Simulation summary

Formula  Space group  Functional  Result
monoclinic Fr4RhO4  C2/m, monoclinic  r2SCAN+rVV10  total magnetic moment per atom 0.0 μB per atom
UO2Cl2·H2O  P21/m  r2SCAN+rVV10  density of states effective mass for electrons 17 m0; conduction-band effective DOS at 300 K 1.7e+21 cm⁻³; energy separation between the two lowest conduction bands 0.00 eV; effective mass of a hole (m*_h) 7.0 m0; valence band DOS mass 7.6 m0; effective valence band density of states (300 K) 5.3e+20 cm⁻³